{"formula": "O vacancy with added H near the amorphous Hf0.5Zr0.5O2/amorphous SiO2 interface", "case": "1.2 Å into the a-Hf0.5Zr0.5O2 from interface 1", "xc": "r²SCAN", "remark": "one site in one model; the passivant doesn't stay bonded at the defect; includes a wider rearrangement of the stack; the same calculation in HSE06 missed its lab check", "Et − Ev (+3/+1), a-Hf0.5Zr0.5O2 [eV]": 2.36}